DFT results

BEEF-vdW gives a (100) slab of Co1 Si2 W1 Zr1 in I-4m2, tetragonal (3.7 Å thick film) a mean density of states in a window of roughly ±0.2 eV centred on EF of 0.871 states/eV per atom and a max. atomic spin moment ms of 0.001 μB.
DFT-LDA predicts that a neutral Ac vacancy in MgAc2O4 in I4/mmm (35-atom cell) (remark: doubtful: the moment doesn't fit the electron count, so bands are partly filled on this k-mesh) has a cell spin magnetic moment of 2.071 μB and a max. atomic spin moment ms of 0.190 μB.
N12 predicts that a (010) slab of ordered Cs0.5Rb0.5Au in Amm2, orthorhombic (12.3 Å thick film) (remark: doubtful: it includes the strain energy of another functional's geometry) has a surface energy of 0.27 J/m².
PET-OMAD-S (machine-learned potential) gives Zr2TiVN4 in R3m (remark: without LO-TO splitting) a highest-frequency Γ mode without LO–TO splitting of 598 cm⁻¹.